According to HSE06 ΔSCF on r²SCAN+rVV10 geometries, a surface Al atom (bonded to 4 N; 0.1 Å above the adsorbate-free surface's top heavy atom) beside reacted F2 (split into 2 × F (on Al)) on bare AlN (10-10) substrate (coverage 1.08 per nm²) (remark: its lab check passed, but had no case like this; other products may be lower) has a ΔE_B(Al 2p3/2) relative to the substrate line of 0.88 eV. According to r²SCAN, an O atom (bonded to 2 In, 1 Ga and 1 Zn; 3.01 Å from the defect) at an O vacancy (charge +2; the missing O was bonded to 2 In and 2 Zn; nearest metals Zn at 2.1 Å, In at 2.3 Å, In at 2.3 Å, Zn at 2.4 Å and Zn at 3.5 Å) in amorphous indium gallium zinc oxide with an atomic ratio of In:Ga:Zn = 2:1:3 (remark: such values missed their lab check; a learned potential made the glass) has an electric quadrupole coupling constant C_Q of the O-17 nucleus of -3.22 MHz and a η (EFG) of 0.51. At the ωB97M-V//ωB97X-D3(BJ) level, the gas-phase dissociative electron attachment e⁻ + Cu(acac)(PMe3) → Cu(PMe3) + acac⁻ (acac: acetylacetonato) (remark: not checked against measurements) shows a thermochemical reaction threshold ΔE(0 K) of 1.65 eV. At the ωB97M-V/SMD//B3LYP-D4 with 12 explicit outer waters level, the aqueous equilibrium [Pt(C5H7O2)(H2O)2]⁺ ⇌ [Pt(C5H7O2)(OH)(H2O)] + H⁺ (ligand, in any protonation state: acetylacetonate) (remark: this method missed its lab check; the method's mean absolute error on like measurements is 1.6 log units) shows an acid dissociation exponent at 25 °C of 4.2 and a standard molar Gibbs energy of reaction at 25 °C of 23.8 kJ/mol. According to DD-PBE0, interstitial H in amorphous In-Mg-O with an In/Mg atomic ratio of 5/1 (145-atom sample no. 1, Fermi level at the conduction band minimum, against ½H2) (remark: a learned potential made the glass; not checked against measurements) has a formation energy E^f[X^q] of the lowest-energy site, q = +1 of -1.12 eV, a minimum E_form over sites (q = -1, non-hydride structures omitted at q = -1) of 0.67 eV and an E_form at the most stable site (OH beside 2 trapped e⁻, q = -1) of 0.21 eV. According to r²SCAN, wurtzite AlN alloyed with Zn and Zr at 8.33% and 8.33% of the cation sites, respectively ((0001) film at -3% biaxial strain, one quasi-random Al40Zn4Zr4N48 cell, uniform polarization reversal through the layered hexagonal structure) (remark: the same calculation in r2SCAN+rVV10 missed its lab check; real films switch at far lower fields) has an intrinsic coercive field from the maximum slope of the switching path, forward of 47.7 MV/cm and an intrinsic coercive field from max. dE/dP along the path, backward switching of 46.9 MV/cm. According to optB88-vdW on rev-vdW-DF2 geometries, an ordered monolayer of the carboxylic acid C5H10O2 (R-COOH → RCOO* + H*, R = butyl, H* on a surface anion) on bare rutile TiO2(110) (remark: this kind of calculation missed its lab check; sensitive to the slab's thickness; at one density or more, not every molecule is bonded to the surface; at one density or more, protons moved, so the layer isn't quite the equation's product) has a most stable coverage by energy per molecule (among 2.61, 3.49 and 5.23) of 2.61 molecules/nm². According to LDA, polar orthorhombic Hf0.5Zr0.5O2 (space group Pca2_1) with 6.25% of the cations replaced by Y and 6.25% by Ta (clamped to the polar phase's (001) plane at +2% biaxial strain, in its own lowest orientation, one quasi-random Hf14Zr14Y2Ta2O64 cell) (remark: not checked against measurements) has a short lattice constant of the pseudocubic cell of 4.939 Å, an intermediate pseudocubic lattice parameter of 5.107 Å and a longest pseudocubic axis of 5.306 Å. At the PBEsol ΔSCF on r²SCAN geometries level, a hafnium–strontium defect pair (HfAl–SrLa) in rhombohedral LaAlO3 (charge 0, atom: Hf with 6 O at 2.00 to 2.03 Å, part of the defect) (remark: such values missed their lab check, which had only other elements; the frozen core may make Hf's shifts 10 to 20% too large) shows a Hf 4f XPS chemical shift vs. Hf on the Al site (q = +1) of -0.13 eV. At the r²SCAN+rVV10 level, the band of the Hf-Cl stretch of Cl bonded to Hf (one mode per cell) at the reacting site before the step (O)2HfCl2* + H2O → (O)2HfCl(OH)* + HCl (earlier: HfCl4 binds at O-H and loses Cl as HCl, then the grafted group loses Cl as HCl to another O-H) on a-SiO2 terminated by OH at an areal density of 4.1 nm⁻² (1.5 nm² cell) (remark: such values missed their lab check in r2SCAN+rVV10; one small patch, and a learned potential made the glass; less sure, as it couples to atoms that were held) shows a ν̃_harm of 396 1/cm and a ν̃_harm with H replaced by ²H of 399 1/cm. According to RPBE, ordered Al-for-Ru substitution (1 per 16 Ru sites) in Ru (P63/mmc) (neutral Ru15Al cell of symmetry P-6m2, in tension along [0001], other stresses relaxed) has a true stress at 12.5% tensile strain of 30.1 GPa, a true stress at 15% tensile strain of 29.8 GPa and a true stress at 17.5% tensile strain of 28.4 GPa. At the PBEsol ΔSCF on r²SCAN+rVV10 geometries level, an F atom (bonded to 3 Pd of the surface; one of 2 alike) of reacted ClF3 (split into Cl (on Pd) and 3 × F (on Pd)) on bare (111)-oriented palladium surface (coverage 0.95 per nm²) (remark: not checked against measurements; other products may be lower) shows a ΔE_B(F 1s) + Φ(adsorbate-free surface), relative to the average over 3 F bonded to Cl in gaseous ClF3 of -5.73 eV. According to r²SCAN, an O atom (bonded to 3 In and 1 Ga at 2.03 to 2.26 Å) in amorphous indium gallium zinc oxide with an atomic ratio of In:Ga:Zn = 3:1:1 (defect-free, quenched sample 6) (remark: such values missed their lab check; a learned potential made the glass) has an electric quadrupole coupling constant C_Q of the O-17 nucleus of -1.28 MHz and a η (EFG) of 0.85. According to PBEsol ΔSCF on r²SCAN+rVV10 geometries, a Sn atom (in C6H18N3Sn; bonded to 3 N, and to 2 O of the surface) of the adsorbed product of the step O-H* + Sn(NMe2)4 → O-Sn(NMe2)3* + HNMe2 on HfO2(-111) (monoclinic, hydroxylated, 2.3 terminal OH nm⁻² + 2.3 bridging OH nm⁻²) (coverage 0.76 per nm²) (remark: not checked against measurements; the product may have lower forms) has a core-level Sn 3d5/2 binding-energy shift relative to Sn bonded to 4 N in gaseous Sn(NMe2)4 of -0.17 eV. At the rev-vdW-DF2 level, COOH adsorbed on Mo(110) precovered with 2.3 acac per nm² (1.75 nm² cell, acac: acetylacetonate) (remark: this method missed its lab check on clean surfaces; the layer has a lower arrangement that the search missed) shows a formation energy E_f with respect to gaseous H2O, CH4 and H2 of 0.94 eV. According to r²SCAN, a carbon–yttrium defect pair (CO–YZr) in m-ZrO2 (charge -1, at a 4-fold site of O, C1 symmetry, local vibrational mode: the only one, an asymmetric Zr-C-Zr stretch) (remark: may lie within the host's longitudinal optical band) has a fractional contribution of the defect's carbon atom to the kinetic energy of the mode of 0.74 and a fractional contribution to the mode kinetic energy from a Zr neighbour 2.09 Å away from the C of the defect of 0.03. At the r²SCAN level, ZrSi2 (010) (Cmcm) (C49 structure, axes c < a < b, 22.3 Å slab, relaxed in the 1×1 cell, a cut that shares one atomic plane's atoms between the two sides, with Si outermost on both sides, for the Zr atom 1.36 Å below the outermost atom) shows a z − z_bulk (z along the outward surface normal) of 0.06 Å, an in-plane displacement from the bulk position of 0.00 Å, a Bader charge of 1.49 e and a minimum Zr-Si distance of 2.763 Å. At the r²SCAN+rVV10 level, a nitrogen interstitial (N(i)) in ordered AlSb0.75As0.25 (P-43m) (an ordered alloy) (remark: the spin is unsure; a lower state may be missing) shows a number of unpaired electrons (q = +1) of 0.0, a number of unpaired electrons (q = 0) of 1, a number of unpaired electrons (q = -1) of 0.0, a number of unpaired electrons (q = -3) of 0.0 and an on-site magnetic moment of N in the 0 charge state, integrated over the PAW sphere of 0.04 μ_B. At the ωB97M-V/SMD//B3LYP-D4 level, the aqueous cleavage of the Ge-Ge bond of GeH-Ge at a corner of a ten-atom cage cut from germanium and capped with H, as on a (111) face (a cluster model of germanium) by F⁻ (3 further explicit waters, etchant at 1 mol/L, direct path with no adduct) (remark: this method missed its lab check) shows an electronic complexation energy (reactant complex minus separated reactants) of -33.1 kJ/mol, a relative electronic energy of the bond-cleaved intermediate with a new group on the central atom (separated reactants as zero) of 69.0 kJ/mol, a ZPE-uncorrected electronic energy of TS2 relative to separated reactants, Ge-O forming plus H transfer of 111.9 kJ/mol and an electronic energy of the exit-channel complex relative to the separated-reactant asymptote of 28.6 kJ/mol. At the r²SCAN+rVV10 on r²SCAN geometries level, an added Mg atom in a-Si4O5N2 (charge +2, Fermi level at mid-gap, mean over cells' lowest sites) (remark: not checked against measurements; a learned potential made the glass) shows a solution energy with respect to elemental bulk Mg of 0.24 eV and a formation energy with μ_Mg set to the energy of an isolated Mg atom of -1.57 eV. At the HSE06 on r²SCAN geometries level, a Zn atom (bonded to 4 O at 1.90 to 2.21 Å) in amorphous indium zinc oxide with an atomic In:Zn ratio of 1:3 (defect-free, quenched sample 5) (remark: such values missed their lab check; a learned potential made the glass) shows a ⁶⁷Zn quadrupolar coupling constant C_Q of -30.2 MHz. According to LAK + Landauer transport, H solute at the Σ = 27 (115)[1-10] symmetrical tilt boundary in face-centred cubic Cu (interstitial, 3.01 solute atoms per nm²) (remark: the same calculation in r2SCAN missed its lab check on pure metals' clean boundaries; may depend on the cell's size; may not be converged) has a RA_doped − RA_clean of 0.111 fΩ m², a resistance-area product of 0.235 fΩ m², a R̄ of 20.9 % and an area-normalized Landauer conductance of 0.8909 ×10¹⁵ S/m². According to GGA-PBEsol, Si (P63/mmc) (hexagonal-diamond structure, in shear on (0001) along [1-100], other stresses relaxed) (remark: the same calculation in r2SCAN missed its lab check) has a τ_ideal (true shear stress, first peak) of 7.70 GPa. According to HSE06 on r²SCAN geometries, an added Mo atom in a-WO3 (Fermi level at mid-gap) (remark: not checked against measurements; a learned potential made the glass) has a most stable charge state of 6 e. At the HSE06 on r²SCAN geometries level, an O atom (neighbours Zn at 2.02 Å (which has 4 O), In at 2.15 Å (4 O), In at 2.27 Å (6 O), In at 2.32 Å (3 O); 4.35 Å from the defect) at an O vacancy holding one H (charge 0; as H on metal; the missing O was bonded to 3 In and 1 Zn; nearest metals Zn at 1.8 Å, In at 2.2 Å, In at 2.4 Å, In at 2.4 Å and Ga at 3.7 Å) in non-crystalline InGaZnO4 (remark: not checked against measurements; a learned potential made the glass; it may ionize in a larger cell; this form is never the stable one in HSE06) shows an isotropic hyperfine interaction constant of the ¹⁷O nucleus of -86.0 MHz, a smallest-magnitude principal component of the oxygen-17 hyperfine interaction of -77.0 MHz, a ¹⁷O hyperfine tensor eigenvalue of second-largest magnitude of -77.0 MHz and a principal ¹⁷O hyperfine coupling constant of largest magnitude of -103 MHz. According to r²SCAN ΔSCF on HSE06 geometries, an O atom (bonded to 3 Zr at 2.04 to 2.21 Å; 2.0 Å from the defect's centre; 1.0 Å into the amorphous ZrO2 from the interface) at an O vacancy (charge +1; spin moment 1 μB; 1.8 Å into the amorphous ZrO2 from the interface) in a stack of amorphous Al2O3 capped with amorphous ZrO2 (remark: atoms' shifts narrowly missed their lab check; one small model of the interface; the mean of any spin-split line) has a ΔE_B(O 1s) referenced to the average line position inside the a-ZrO2 layer without the defect of 0.47 eV. At the r²SCAN on r²SCAN+rVV10 geometries level, a Mo atom (in ClMoO2; bonded to 2 O and Cl, and to 2 O of the surface) of reacted MoO2Cl2 (split into ClMoO2 (on Ga and O) and Cl (on Ga)) on beta-Ga2O3 (010) (clean surface) (coverage 0.73 per nm²) (remark: the surface is metastable, as it has a lower form; other products may be lower; less sure, as electrons probably drifted into a level that the hole pulls down) shows an atoms-in-molecules (AIM) charge on Mo with the core vacancy present and its charge counted of 2.35 e and an adsorbate Bader electron gain in the core-hole state (overstates charge transfer) of 0.76. At the PBEsol on HSE06 geometries level, a boron–beryllium defect pair (BGa–BeGa) in wurtzite GaN (P63mc) (charge 0, spin 1/2, about Cs symmetry, nucleus: Ga with 4 N at 1.92 to 2.01 Å, 2.01 Å from the atom with the most spin, mean of 2 alike) shows an e²qQ/h for ⁶⁹Ga of 17.9 MHz and a site spin magnetisation (Voronoi-cell integration) of -0.004 electrons. At the PBE0-D3(BJ)//ωB97X-D3(BJ) level, the gas-phase dissociative electron attachment e⁻ + ScCl2(NHtBu) → ScCl(NHtBu)⁻ (rearranged) + Cl (remark: not checked against measurements) shows a thermochemical reaction threshold ΔE(0 K) of 4.42 eV. At the ωB97X-D3(BJ) level, SnHCl3 + BH3 → SnH2Cl2 + BH2Cl (gas-phase ligand exchange) shows an entropy change of the reaction at 298 K and 1 bar of 16.7 J/(mol K) and a change in zero-point energy on reaction of 1.8 kJ/mol. According to HSE, an aluminum–carbon defect pair (Al(C)–C(i)) in cubic diamond (C) (charge 0, spin 1/2, about C1 symmetry, nucleus: Al with 5 C at 1.79 to 2.24 Å, part of the defect, 4.11 Å from the atom with the most spin) (remark: the isotropic part lacks core polarization) has a principal ²⁷Al hyperfine coupling of smallest magnitude of 0.21 MHz, an intermediate-magnitude principal value of the ²⁷Al hyperfine tensor of 0.28 MHz and a ²⁷Al principal hyperfine constant A_ii (largest in magnitude) of 3.87 MHz. According to RPBE//rev-vdW-DF2, HI adsorbed on Rh(111) precovered with 1.3 hfac per nm² (1.57 nm² cell, hfac: hexafluoroacetylacetonate) (remark: the same calculation in rev-vdW-DF2 missed its lab check on clean surfaces) has an adsorption energy (negative values indicate binding) of -0.24 eV.